Computed values

## amorphous Ta50N32O18 with one Ta atom replaced by Si, site-averaged
PBEsol on r2SCAN geometries results
remark: not checked against measurements; a learned potential made the glass; some hops don't start from their lowest state; sites were chosen for an easy hop of the host's atom
Em into a neighbouring V_Ta: 1.31 eV

## amorphous Ta4N with one Ta atom replaced by Cu, site-averaged
r2SCAN results
remark: not checked against measurements; a learned potential made the glass; sites were chosen for an easy hop of the host's atom
Em into a neighbouring V_Ta: 0.56 eV

## amorphous TaC with one Ta atom replaced by Ag, site-averaged
PBEsol on r2SCAN geometries results
remark: not checked against measurements; a learned potential made the glass; other atoms move most in some hops; some hops don't start from their lowest state; only 2 sites gave a value; sites were chosen for an easy hop of the host's atom
Em into a neighbouring V_Ta: 0.41 eV

## amorphous Ta4N with one Ta atom replaced by Al, site-averaged
PBEsol on r2SCAN geometries results
remark: not checked against measurements; a learned potential made the glass; sites were chosen for an easy hop of the host's atom
Em into a neighbouring V_Ta: 0.38 eV

## amorphous Ru37Ta37N26 with one Ta atom replaced by W, site-averaged
RPBE on r2SCAN geometries results
remark: not checked against measurements; a learned potential made the glass; only 2 sites gave a value; sites were chosen for an easy hop of the host's atom
Em into a neighbouring V_Ta: 1.67 eV

## amorphous Ta50C25N25 with one Ta atom replaced by Rh, site-averaged
r2SCAN results
remark: not checked against measurements; a learned potential made the glass; some hops end in hardly any well; sites were chosen for an easy hop of the host's atom
Em into a neighbouring V_Ta: 0.56 eV
ΔQ relative to Ta self-diffusion (ΔEm − Eb, vacancy mechanism, Eb > 0 for attraction): -0.17 eV

## amorphous Ru37Ta37N26 with one Ta atom replaced by Si, site-averaged
r2SCAN results
remark: not checked against measurements; a learned potential made the glass; only 2 sites gave a value; sites were chosen for an easy hop of the host's atom
Em into a neighbouring V_Ta: 0.77 eV

## amorphous Ta50N32O18 with one Ta atom replaced by Rh, site-averaged
r2SCAN results
remark: not checked against measurements; a learned potential made the glass; some hops end in hardly any well; sites were chosen for an easy hop of the host's atom
Em into a neighbouring V_Ta: 2.08 eV

## amorphous Ta50Si20N30 with one Ta atom replaced by B, site-averaged
PBEsol on r2SCAN geometries results
remark: not checked against measurements; a learned potential made the glass; sites were chosen for an easy hop of the host's atom
Em into a neighbouring V_Ta: 1.27 eV

## amorphous TaC with one Ta atom replaced by Sn, site-averaged
PBEsol on r2SCAN geometries results
remark: not checked against measurements; a learned potential made the glass; some hops don't start from their lowest state; other atoms move most in some hops; some hops end in hardly any well; only 2 sites gave a value; sites were chosen for an easy hop of the host's atom
Em into a neighbouring V_Ta: 0.92 eV
ΔQ relative to Ta self-diffusion (ΔEm − Eb, vacancy mechanism, Eb > 0 for attraction): -1.55 eV

## amorphous Ta50Si20N30 with one Ta atom replaced by W, site-averaged
PBEsol on r2SCAN geometries results
remark: not checked against measurements; a learned potential made the glass; the electronic state varies in some hops; sites were chosen for an easy hop of the host's atom
Em into a neighbouring V_Ta: 1.97 eV
ΔQ relative to Ta self-diffusion (ΔEm − Eb, vacancy mechanism, Eb > 0 for attraction): 0.13 eV

## amorphous Ta4N5 with one Ta atom replaced by Mg, site-averaged
RPBE on r2SCAN geometries results
remark: not checked against measurements; a learned potential made the glass; only 2 sites gave a value; sites were chosen for an easy hop of the host's atom
Em into a neighbouring V_Ta: 0.30 eV